Calculated properties

amorphous InGaZnO4 (cooled at 270 K/ps), O atom (bonded to 1 In, 1 Ga and 1 Zn at 1.89 to 2.05 Å), defect-free, quenched sample 4
functional: HSE06 on r2SCAN geometries
remark: such values missed their lab check; a learned potential made the glass
oxygen-17 quadrupolar coupling C_Q: -4.28 MHz